DFT results

Calculations on ZrFe$_4$Ge$_6$ [I$\bar{4}$2m] with r²SCAN yield a Drude plasma frequency of 0.40 eV, an rms band velocity at the Fermi level of 1.53 ×10⁵ m/s, a resistivity–mean free path product (ρλ) of 506 ×10⁻¹⁶ Ω m², an ω$_p$,min of 0.30 eV, an ω$_p$,max of 0.55 eV and a product of bulk resistivity and mean free path (ρ$_{0λ}$) along the optimal axis of 296 ×10⁻¹⁶ Ω m².

With r²SCAN, we obtain for ScNb3In2C2 [P3m1] a V$_{zz}$(Sc) of 1.87 ×10²¹ V/m², a Sc-site field-gradient asymmetry parameter of 0.00, a size of the Sc NMR quadrupolar coupling C$_Q$ of 9.95 MHz and a highest zero-field quadrupole resonance frequency of the Sc nuclei of 2.13 MHz.

Calculations on Ba$_4$HfO$_6$ [R$\bar{3}$c] with HSE yield a calculated direct band gap of 4.51 eV, a bandgap calculated with spin–orbit coupling (SOC) of 4.50 eV and a calculated direct band gap with SOC of 4.50 eV.

Calculations on MgNi5B2 [Immm] with r²SCAN yield a DOS at the Fermi level of 0.44 per eV per atom.

Calculations on Fe$_3$SnGe$_2$ [P6/mmm] with r²SCAN yield a mean atomic volume of 15.7 Å³ per atom.

Calculations on MgZr$_5$Ru$_4$ [P4/mmm] with r²SCAN yield a V$_{zz}$(Mg) of 1.61 ×10²¹ V/m², a Mg-site field-gradient asymmetry parameter of 0.00, a size of the Mg NMR quadrupolar coupling C$_Q$ of 7.76 MHz and a highest zero-field quadrupole resonance frequency of the Mg nuclei of 2.33 MHz.

With r2SCAN+SOC, we obtain for CsInThCl$_6$ [P$\bar{3}$1c] a valence-band spin splitting of 0.00 meV, a k-linear spin-splitting coefficient of the valence band of 0.00 eV Å, a SOC-induced conduction-band spin splitting of 0.00 meV and a spin-splitting coefficient α for conduction electrons of 0.00 eV Å.

With r2SCAN shifted to the HSE06 gap+SOC, we obtain for LaBiSe$_3$ [Cmcm] an index of refraction for a-polarized light (589 nm) of 4.52, a refractive index at 589 nm for light polarized along b of 4.70 and a n (E ∥ c, λ = 589 nm) of 3.75.

Calculations on Fe$_3$Cr$_2$V(PO$_4$)$_6$ [P1] with r2SCAN+U yield a mean atomic volume of 11.7 Å³ per atom.

With r²SCAN, we obtain for TaMoC [C2/m] a 46 component of the elastic stiffness tensor in Voigt notation of -33.7 GPa.

Calculations on melilite-type K$_2$CoV$_2$O$_7$ with r2SCAN+U yield a m$_e$* of 18.00 m_e.

Calculations on CrZr$_3$S$_6$ [R$\bar{3}$] with r²SCAN (remark: metallic, and in good metals electrons carry most of the heat) yield a B/G of 1.34, a P-wave velocity V$_P$ of 5.22 km/s, a S-wave velocity V$_S$ of 3.19 km/s, an average acoustic velocity of 3.52 km/s, a Debye characteristic temperature of 383 K and an amorphous limit of the lattice thermal conductivity of 0.86 W/mK.

With r²SCAN, we obtain for VCoNi$_2$ [Amm2] a net magnetic moment μ of 0.00 μB/atom.

With r²SCAN, we obtain for Ag$_4$GaSn [Imma] a real part ε$_1$ of the complex permittivity for 633 nm light of -10 and an imaginary part of the dielectric constant at a wavelength of 633 nm of 20.

With r²SCAN, we obtain for Ag$_3$Au$_4$Sn$_2$ [P$\bar{1}$] a silver 4d occupation number per atom of 9.9, an occupied Ag 4d band center relative to the Fermi level of -4.87 eV, a gold 5d occupation number per atom of 9.7, an occupied Au 5d band center relative to the Fermi level of -4.68 eV, a tin 5s occupation number per atom of 1.7 and an occupied Sn 5s band center relative to the Fermi level of -7.29 eV.

With r²SCAN, we obtain for Ti$_3$Zn$_2$Ga$_4$ [C2/m] an imaginary part of the dielectric constant due to interband transitions at 3 eV of 15 and an imaginary part of the dielectric constant due to interband transitions at 5 eV of 19.